DFT results

MACE-MPA-0+D3(BJ) (machine-learned potential) gives Al4Se3S (space group P3m1) an atomic volume of 24 Å^3/atom.

rVV10 predicts that MoWTe4 (space group Pmma) (uniaxial strain ε = +0.5% along [001]) has a lattice parameter a of 14.22 Å, a b lattice parameter of 3.595 Å, a length of lattice vector c of 6.266 Å, a crystal density of 8.193 g cm⁻³, an average nearest-neighbor distance ⟨dNN⟩ of 2.767 Å and a min. Mo–1NN distance of 2.765 Å.

GGA-PBEsol predicts that Co3ZnF8 (space group P2/m) has a maximum site-projected spin moment of 2.629 Bohr magnetons.

LDA predicts that PdPtCo2 (space group Pmmm) ((001) biaxial strain, ε = -0.75%) has a magnetic moment of 1.1 Bohr magnetons per atom.